First-principles data

| crystal | case | method | remark | result |
|---|---|---|---|---|
| InN (P63mc) with C on 6.25% of the In sites (2.0×10²¹ cm⁻³) | periodic array of neutral dopants, at the undoped r2SCAN lattice, site symmetry m, no spin-orbit coupling | TASK on r2SCAN geometries | the same calculation in HSE06 missed its lab check; the host is distorted throughout the cell | calculated ΔE_g (undoped host, same electron density, jellium background) -0.103 eV; upward shift of the absorption onset energy (pristine host, same electron density, uniform neutralising background) 2.265 eV; optical effective mass for the same electron doping modelled by a uniform neutralising background instead of dopants 0.525 m_e; unscreened ħω_p (undoped host, same electron count, jellium background) 2.29 eV |
| 2H-MoTe2 (P63/mmc) with Sb on 6.25% of the Te sites (1.6×10²¹ cm⁻³) | bulk layered crystal, periodic array of neutral dopants, at the undoped r2SCAN+rVV10 lattice, no spin-orbit coupling | TASK on r2SCAN+rVV10 geometries | the same calculation in HSE06 missed its lab check | calculated shift in band-gap energy when the undoped host is given as many holes, balanced by a uniform negative background charge 0.007 eV; blue shift of the absorption edge of the undoped host at the same hole concentration in jellium 0.212 eV; conductivity effective mass of the undoped host with an equal hole concentration in jellium 1.29 m_e; bare plasma energy of the undoped host with the same number of holes in jellium 1.32 eV |
| P6₃mc phase of InN with 2.78% of its indium atoms replaced by silicon (8.9×10²⁰ cm⁻³) | periodically repeated neutral dopants, lattice constants fixed at the undoped r2SCAN values, no SOC | LAK on r2SCAN geometries | the same calculation in HSE06 missed its lab check | calculated ΔE_g (undoped host, same electron density, jellium background) -0.018 eV; upward shift of the absorption onset energy (pristine host, same electron density, uniform neutralising background) 1.662 eV; optical effective mass for the same electron doping modelled by a uniform neutralising background instead of dopants 0.413 m_e; unscreened ħω_p (undoped host, same electron count, jellium background) 1.72 eV |
| orthorhombic Pmc2₁ MgZnO2 with H at 2.6×10²¹ cm⁻³ on 6.25% of O sites | ordered alloy, periodic array of neutral dopants, site beside 2 Mg and 2 Zn, at the undoped r2SCAN lattice, site symmetry m, no spin-orbit coupling | DFT (r2SCAN) | the same calculation in HSE06 missed its lab check; another form is close in energy, and other methods may prefer it | calculated ΔE_g (undoped host, same electron density, jellium background) -0.062 eV; upward shift of the absorption onset energy (pristine host, same electron density, uniform neutralising background) 1.539 eV; optical effective mass for the same electron doping modelled by a uniform neutralising background instead of dopants 0.599 m_e; unscreened ħω_p (undoped host, same electron count, jellium background) 2.47 eV |
| Si3Ge (P-4m2 phase) in which phosphorus substitutes for 0.521% of the silicon (1.9×10²⁰ P atoms per cubic centimeter) | ordered alloy, periodic charge-neutral dopants, site bordering 4 Si, lattice of the undoped alloy from r2SCAN, site point group -42m, no spin-orbit coupling | TASK on r2SCAN geometries | the same calculation in HSE06 missed its lab check; another form is close in energy, and other methods may prefer it | calculated ΔE_g (undoped host, same electron density, jellium background) -0.008 eV |
| crystalline BAs (F-43m) containing 6.25 Ge_As impurities per hundred As sites (2.3×10²¹ cm⁻³) | periodically repeated neutral dopants, lattice constants fixed at the undoped r2SCAN values, no SOC | DFT (r2SCAN) | the same calculation in HSE06 missed its lab check | calculated shift in band-gap energy when the undoped host is given as many holes, balanced by a uniform negative background charge 0.038 eV; conductivity effective mass of the undoped host with an equal hole concentration in jellium 0.381 m_e; bare plasma energy of the undoped host with the same number of holes in jellium 2.87 eV |
| crystalline AlSb (F-43m) containing 6.25 Si_Sb impurities per hundred Sb sites (1.1×10²¹ cm⁻³) | neutral dopants in a periodic supercell, lattice constants fixed at the undoped r2SCAN+rVV10 values, without SOC | DFT (r2SCAN) | the same calculation in HSE06 missed its lab check | calculated shift in band-gap energy when the undoped host is given as many holes, balanced by a uniform negative background charge 0.034 eV; conductivity effective mass of the undoped host with an equal hole concentration in jellium 0.446 m_e; bare plasma energy of the undoped host with the same number of holes in jellium 1.82 eV |
| heavily doped InGaZnO4 (R3m) in which 3.1×10²¹ antimony atoms per cm³ replace 25% of the zinc atoms | crystal whose Ga and Zn sit in distinct layers, charge-neutral dopants in a periodic supercell, lattice of the undoped host from r2SCAN, local symmetry 1, spin-orbit omitted | DFT (r2SCAN) | the same calculation in HSE06 missed its lab check; the host is distorted throughout the cell; another form is close in energy, and other methods may prefer it | calculated ΔE_g (undoped host, same electron density, jellium background) -0.003 eV; upward shift of the absorption onset energy (pristine host, same electron density, uniform neutralising background) 1.999 eV; optical effective mass for the same electron doping modelled by a uniform neutralising background instead of dopants 0.656 m_e; unscreened ħω_p (undoped host, same electron count, jellium background) 2.54 eV |
| 4H-SiC (space group P6₃mc) with 1.56% of the C atoms replaced by Bi (7.6×10²⁰ cm⁻³) | charge-neutral periodic doping, hexagonal site bonded to 4 silicon atoms, cell fixed to the undoped r2SCAN lattice, dopant site symmetry 3m, no spin-orbit interaction | DFT (r2SCAN) | the same calculation in HSE06 missed its lab check; another form is close in energy, and other methods may prefer it | calculated ΔE_g (undoped host, same electron density, jellium background) -0.006 eV; optical effective mass for the same electron doping modelled by a uniform neutralising background instead of dopants 0.420 m_e; unscreened ħω_p (undoped host, same electron count, jellium background) 1.58 eV |
| selenium-doped InSb (F-43m) with a dopant concentration of 4.5×10²⁰ atoms/cm³ (3.12% of the antimony replaced) | neutral dopants in a periodic supercell, lattice constants fixed at the undoped r2SCAN+rVV10 values, without SOC | DFT (r2SCAN) | the same calculation in HSE06 missed its lab check | calculated ΔE_g (undoped host, same electron density, jellium background) -0.002 eV |
| chlorine-doped CdTe (F-43m) with a dopant concentration of 4.5×10²⁰ atoms/cm³ (3.12% of the tellurium replaced) | neutral dopants in a periodic supercell, lattice constants fixed at the undoped r2SCAN+rVV10 values, without SOC | DFT (r2SCAN) | the same calculation in HSE06 missed its lab check | calculated ΔE_g (undoped host, same electron density, jellium background) -0.011 eV |
| Cd-doped GaAlAs2 (P-4m2, 3.12% of Ga sites substituted, 3.4×10²⁰ cm⁻³) | periodically doped ordered alloy, neutral impurities, r2SCAN cell parameters from before doping, excluding SOC | LAK on r2SCAN geometries | the same calculation in HSE06 missed its lab check | calculated shift in band-gap energy when the undoped host is given as many holes, balanced by a uniform negative background charge 0.004 eV; blue shift of the absorption edge of the undoped host at the same hole concentration in jellium 0.156 eV; conductivity effective mass of the undoped host with an equal hole concentration in jellium 0.484 m_e; bare plasma energy of the undoped host with the same number of holes in jellium 0.988 eV |
| SrTiO3 in the cubic Pm-3m structure with 2.08% of the O atoms replaced by F (1.0×10²¹ cm⁻³) | periodically repeated neutral dopants, lattice constants fixed at the undoped r2SCAN values, no SOC | HSE06 on r2SCAN geometries | this method missed its lab check; forms that distort the whole host were lower | calculated ΔE_g (undoped host, same electron density, jellium background) 0.056 eV; optical effective mass for the same electron doping modelled by a uniform neutralising background instead of dopants 0.682 m_e; unscreened ħω_p (undoped host, same electron count, jellium background) 1.46 eV |